DFT results

aqueous [Ca(C2H3O2)(H2O)6]⁺ ion, dodecahedral, singlet, ligand bound by 2 carboxyl O; ligand, in any protonation state: acetate by B3LYP-D4/C-PCM with no outer waters -> oxygen–hydrogen bond length for the most positive hydrogen 0.969 Å, zero-point vibrational energy (ZPVE) 500.8 kJ/mol, co-ordination number of the calcium centre 8